Calculated properties

At the transition-state theory on HSE06-D3(BJ)//r2SCAN+rVV10 level, the reaction O-AlEt2* + N2O → O-AlEt(OEt)* + N2 (oxidant's insertion; following O-H* + AlEt3 → O-AlEt2* + C2H6; the grafted Al is bonded to one O and one OH of the surface) on (101) face of α-cristobalite (SiO2) bearing 4.9 single silanols (≡Si–OH) per square nanometre (calculated in a cell of 1.63 square nanometers) (remark: not checked against measurements) shows a log10(k/s⁻¹) from the adsorbed state at 300 °C of -3.4 and a log10(k/s⁻¹) from the adsorbed state at 400 °C of -1.1.
At the transition-state theory on HSE06-D3(BJ)//r2SCAN+rVV10 with a ωB97M-V cluster correction level, the etch step (*Ge)(*GeH)GeF2 + HF(g) + HF(g) → (*Ge)GeF3 + *GeH2 + HF(g) (HF breaking the Ge-Ge chain bond, with a second HF as the proton's relay; once the site has reacted with 1 HF) on Ge(110), with one H on each top Ge atom (1.36 nm² cell) (remark: r2SCAN+rVV10 missed its lab check on barriers) shows a log10(k/s⁻¹) for barrier crossing from the adsorbed state at 25 °C of -24.6, a log10(k/s⁻¹) for barrier crossing from the adsorbed state at 250 °C of -9.0 and a log10(k/s⁻¹) for barrier crossing from the adsorbed state at 600 °C of -0.7.
At the transition-state theory on rev-vdW-DF2//r2SCAN+rVV10 level, the reaction N-SiH2(NHtBu)* + N → N-SiH(NHtBu)* + NH (hydrogen abstraction by a radical; following N-H* + SiH2(NHtBu)2 → N-SiH2(NHtBu)* + tBuNH2; the grafted Si is bonded to one NH of the surface) on NH2/NH-terminated β-Si3N4(0001) (6.0 and 6.0 nm⁻², respectively) (calculated in a cell of 1.50 square nanometers) (remark: not checked against measurements) shows a log10(k/s⁻¹) from the adsorbed state at 300 °C of 10.6 and a log10(k/s⁻¹) from the adsorbed state at 400 °C of 10.9.
At the transition-state theory on RPBE//r2SCAN+rVV10 level, the reaction O-H* + O-AlBr2* → (O)2AlBr* + HBr (later ligand exchange; following O-H* + AlBr3 → O-AlBr2* + HBr; the grafted Al is bonded to one O and two OH of the surface) on hydroxylated α-Al2O3(0001) with 15.3 bridging OH/nm² (cell cross-section 1.37 nm² parallel to the surface) (remark: r2SCAN+rVV10 missed its lab check on barriers) shows a base-10 logarithm of the barrier-crossing rate constant in s⁻¹ at 100 °C of 8.4, a base-10 logarithm of the barrier-crossing rate constant in s⁻¹ at 200 °C of 9.3, a base-10 logarithm of the barrier-crossing rate constant in s⁻¹ at 300 °C of 9.9 and a base-10 logarithm of the barrier-crossing rate constant in s⁻¹ at 400 °C of 10.3.
At the transition-state theory on HSE06-D3(BJ)//r2SCAN+rVV10 level, the reaction GeH3SiH3(g) + H* → GeH3* + SiH4(g) (exchange with a surface group; the molecule's Ge atom gives one of its own H atoms to the leaving group, and takes the surface's) at a surface Si atom on H-Si(111) surface (calculated in a cell of 1.15 square nanometers) (remark: not checked against measurements) shows a log10(k/s⁻¹) from the adsorbed state at 800 °C of 6.1.